First-principles data

Compound  System  Functional  Remark  Phonon thermal conductivity at 300 K with the defect's mass mismatch but unchanged force constants [W m-1 K-1]  κ_L (300 K, defect IFC perturbation only) [W m-1 K-1]
3C-SiC  Fe-for-C substitution (FeC), neutral, Fe relaxed off the site, like an interstitial beside a vacancy, 1e20 defects/cm³  r2SCAN + T-matrix and Boltzmann transport  this method missed its lab check; may not be converged in the phonon mesh  276  219